First-principles data

Crystal & Space group & Method & Remark & Result \\
\hline
NaCuS & P6_3/mmc & DFT-r2SCAN & the crystal is unstable & decomposition energy for release of solid S 0.96 eV per S atom \\
thallium gallium disulfide (TlGaS2) & I4/mcm & r2SCAN+rVV10 & the crystal is unstable & decomposition energy for release of solid S 1.41 eV per S atom \\
KLa2GaS5 & I4/mcm & r2SCAN+rVV10 & the crystal is unstable & decomposition energy for release of solid S 0.86 eV per S atom \\
chalcopyrite CuInS2 & I-42d & r2SCAN+rVV10 & - & decomposition energy for release of solid S 1.10 eV per S atom; first-stage gravimetric sulfur release capacity 5.3 % \\
MgAl3GeS5 & P-3m1 & DFT-r2SCAN & the crystal is unstable & decomposition energy for release of solid S 1.68 eV per S atom \\
BiIn2GaS6 & P2_1/m & r2SCAN+rVV10 & - & decomposition energy for release of solid S 0.78 eV per S atom; first-stage gravimetric sulfur release capacity 2.3 % \\